DFT results

Formula  Symmetry  System  Functional  Result
Cd3TeO6  R-3  holes  HSE06 with spin–orbit coupling  thermopower at 600 K for a doping level of 1e+18 cm⁻³ 818 uV/K; thermopower at 600 K for a doping level of 1e+19 cm⁻³ 619 uV/K; thermopower at 600 K for a doping level of 1e+20 cm⁻³ 421 uV/K; thermopower at 600 K for a doping level of 1e+21 cm⁻³ 224 uV/K
BaSrOTe  P4/nmm  electrons  HSE06 with spin–orbit coupling  thermopower at 600 K for a doping level of 1e+18 cm⁻³ -477 uV/K; thermopower at 600 K for a doping level of 1e+19 cm⁻³ -282 uV/K; thermopower at 600 K for a doping level of 1e+20 cm⁻³ -112 uV/K